Calculations on a free-standing (101) slab of polar orthorhombic (Pca21) HfO<sub>2</sub> with 8 cation layers (P ∥ c, 4 H<sub>2</sub>O(ads) per face, 36 Å² cell) with r²SCAN+rVV10 (remark: not checked against measurements; it may have no barrier to the lower form; only metastable) yield a relaxation of the metal-layer spacing d_6,7 compared with the bulk crystal (first layer on the positive side of the polarization) of 1.1 %.